Task: estimate the PET-MAD-S 1.6 (machine-learned potential) result for Ag2 Ba1 Se4 Ti1 (space group I222, #23) ((001) in-plane biaxial strain of +1%).
Answer: E_strain 1.091 meV atom⁻¹ and average of the two in-plane principal stresses (tension taken as positive) 0.645 GPa

Q: What does r2SCAN meta-GGA give for ordered Sc0.5In0.5N (space group R-3m, #166) (+4.5% strain along the [1-100] axis, no transverse cell relaxation) (remark: doubtful: it includes the strain energy of another functional's geometry)?
A: The E_strain is 42.55 meV atom⁻¹.

Task: estimate the SevenNet-0 (machine-learned potential) result for γ-tungstic oxide (under uniaxial strain of +1.6% in the [001] direction) (remark: doubtful).
Answer: E_strain 1.163 meV atom⁻¹ and uniaxial tensile stress (negative in compression) 1.883 GPa

Task: estimate the REBO (force field) result for a sheet of MoS2 (+1.5% uniaxial strain in its plane, at right angles to a shortest lattice vector).
Answer: E_strain 2.841 meV atom⁻¹ and uniaxial membrane stress (negative in compression) 2.096 N/m

Task: estimate the PBE+D3(BJ) result for Ga2SiTe (space group P3m1) (+1% biaxial strain in the (0001) plane).
Answer: E_strain 2.076 meV atom⁻¹ and average of the two in-plane principal stresses (tension taken as positive) 1.329 GPa

Q: What does MACE-MPA-0 (machine-learned potential) give for Cu2 Mg1 Nd2 (space group P4/mbm, #127) (-2.4% biaxial strain in (001), no Poisson relaxation)?
A: The E_strain is 10.09 meV atom⁻¹ and the average of the two in-plane principal stresses (tension taken as positive) is -2.952 GPa.

Q: What does optB88-vdW give for Ga1 In1 N3 Sc1 (space group Imm2, #44) ((001) in-plane biaxial strain of +1.2%)?
A: The E_strain is 1.788 meV atom⁻¹ and the average of the two in-plane principal stresses (tension taken as positive) is 1.666 GPa.

Task: estimate the GGA-PBEsol result for CoNi3Si8 (space group Pmmm) (+3.6% uniaxial strain along [001], other dimensions held).
Answer: E_strain 13.02 meV atom⁻¹ and uniaxial tensile stress (negative in compression) 8.736 GPa

Task: estimate the WC result for zinc blende ZnS ([110], [001] shear strain component = +4.5%).
Answer: E_strain 5.507 meV atom⁻¹ and shear stress τ 2.039 GPa

Task: estimate the PET-OMAD-S (machine-learned potential) result for B1 Lu1 Ru1 (space group P-62m, #189) (+2% biaxial strain in (0001), no Poisson relaxation).
Answer: E_strain 12.94 meV atom⁻¹ and average of the two in-plane principal stresses (tension taken as positive) 7.355 GPa

Q: What does r2SCAN+rVV10 give for Na3PaF8 (space group I4/mmm) (-1.2% uniaxial strain along [001])?
A: The E_strain is 0.628 meV atom⁻¹ and the uniaxial tensile stress (negative in compression) is -1.277 GPa.

Task: estimate the PET-OMAD-S (machine-learned potential) result for Sn3C2Ge (space group P63mc) (+3% biaxial strain in the (11-20) plane, other dimensions held).
Answer: E_strain 21.08 meV atom⁻¹ and average of the two in-plane principal stresses (tension taken as positive) 5.365 GPa

Task: estimate the GGA-PBE result for Mo1 O9 W2 (space group Cmmm, #65) (under uniaxial strain of -1.5% in the [001] direction).
Answer: E_strain 6.558 meV atom⁻¹ and uniaxial tensile stress (negative in compression) -9.521 GPa

Q: What does SevenNet-l3i5 (machine-learned potential) give for ordered InP0.8As0.2 (space group Imm2, #44) (under uniaxial strain of -3% in the [010] direction)?
A: The E_strain is 6.887 meV atom⁻¹ and the uniaxial tensile stress (negative in compression) is -2.748 GPa.

Q: What does r2SCAN meta-GGA give for Hf1 O8 Ru2 Ti1 (space group P2/m, #10) (under uniaxial strain of +1.2% in the [100] direction)?
A: The E_strain is 0.566 meV atom⁻¹ and the uniaxial tensile stress (negative in compression) is 1.511 GPa.

Q: What does PBE+D3(BJ) give for ordered Cd0.5Hg0.5I2 (space group P-4m2, #115) ((001) in-plane biaxial strain of -2.25%)?
A: The E_strain is 2.850 meV atom⁻¹ and the average of the two in-plane principal stresses (tension taken as positive) is -0.495 GPa.

Task: estimate the EAM (force field) result for Cu1 Ti1 (space group P-6m2, #187) (-2.4% biaxial strain in (0001), no Poisson relaxation) (remark: doubtful: it relaxed to a cell whose proportions differ from the given one's by over 8%).
Answer: E_strain 13.39 meV atom⁻¹ and average of the two in-plane principal stresses (tension taken as positive) -6.271 GPa

Q: What does Stillinger-Weber (force field) give for hexagonal cadmium(II) sulfide ((0001) in-plane biaxial strain of +2%)?
A: The E_strain is 8.309 meV atom⁻¹ and the average of the two in-plane principal stresses (tension taken as positive) is 2.605 GPa.

Task: estimate the rigid-ion Morse (force field) result for Ba2 O6 Sn1 Zr1 (space group P4/mmm, #123) (+1% strain along the [100] axis, no transverse cell relaxation).
Answer: E_strain 1.411 meV atom⁻¹ and uniaxial tensile stress (negative in compression) 3.064 GPa

Task: estimate the DFT-LDA result for ordered Si0.125Ge0.875 (space group Pmm2, #25) ([100], [010] shear strain component = +0.75%).
Answer: E_strain 0.164 meV atom⁻¹ and shear stress τ 0.325 GPa

Q: What does GGA-PBEsol give for Hg1 S1 Se1 Zn1 (space group Pmm2, #25) ((001) in-plane biaxial strain of -3%)?
A: The E_strain is 8.544 meV atom⁻¹ and the average of the two in-plane principal stresses (tension taken as positive) is -1.917 GPa.

Q: What does PET-MAD-S 1.6 (machine-learned potential) give for HfSiC2 (space group P3m1) (-1.5% biaxial strain in the (0001) plane)?
A: The E_strain is 6.744 meV atom⁻¹ and the average of the two in-plane principal stresses (tension taken as positive) is -5.767 GPa.

Q: What does GGA-PBEsol give for hexagonal zinc telluride (space group P6_3mc, #186) (under uniaxial strain of -1% in the [0001] direction)?
A: The E_strain is 1.011 meV atom⁻¹.

Task: estimate the GFN1-xTB (tight binding) result for Pb6 Se7 Sn1 (space group I4/mmm, #139) (under uniaxial strain of -2% in the [001] direction).
Answer: E_strain 9.668 meV atom⁻¹ and uniaxial tensile stress (negative in compression) -6.304 GPa

Task: estimate the PET-MAD-S 1.6 (machine-learned potential) result for Al2 Ga1 O6 Sc1 (space group R3, #146) ((0001) in-plane biaxial strain of +2%).
Answer: E_strain 11.62 meV atom⁻¹ and average of the two in-plane principal stresses (tension taken as positive) 9.593 GPa

Task: estimate the r2SCAN+rVV10 result for PtS2 (platinum(IV) sulfide) (space group P-3m1, #164) (under uniaxial strain of +3% in the [1-100] direction) (remark: doubtful: it relaxed to a cell whose proportions differ from the given one's by over 8%).
Answer: E_strain 8.469 meV atom⁻¹ and uniaxial tensile stress (negative in compression) 4.966 GPa

Q: What does GGA-PBE give for Ge3Si (space group P3m1) (+1.2% uniaxial strain along [1-100])?
A: The E_strain is 1.208 meV atom⁻¹ and the uniaxial tensile stress (negative in compression) is 1.488 GPa.

Q: What does MACE-MPA-0+D3(BJ) (machine-learned potential) give for In4 S2 Se1 Te1 (space group P3m1, #156) ((0001) in-plane biaxial strain of +1.5%)?
A: The E_strain is 3.069 meV atom⁻¹ and the average of the two in-plane principal stresses (tension taken as positive) is 1.064 GPa.

Q: What does MACE-MPA-0 (machine-learned potential) give for As3 Co1 Hf3 Ru2 (space group Amm2, #38) ((001) in-plane biaxial strain of +1.5%)?
A: The E_strain is 6.867 meV atom⁻¹ and the average of the two in-plane principal stresses (tension taken as positive) is 4.505 GPa.

Q: What does r2SCAN meta-GGA give for C5 Ge3 Si4 Sn4 (space group Pm, #6) ((100) in-plane biaxial strain of -2.25%) (remark: doubtful)?
A: The E_strain is 13.32 meV atom⁻¹.

Task: estimate the MACE-MPA-0 (machine-learned potential) result for Be5Hf (space group P6/mmm) (+4.5% shear strain between [1-100] and [0001]).
Answer: E_strain 8.900 meV atom⁻¹ and shear stress τ 6.262 GPa

Task: estimate the GGA-PBEsol result for ordered Ga0.75Al0.25Sb (space group Cm, #8) ((001) in-plane biaxial strain of +2.4%).
Answer: E_strain 9.181 meV atom⁻¹ and average of the two in-plane principal stresses (tension taken as positive) 2.119 GPa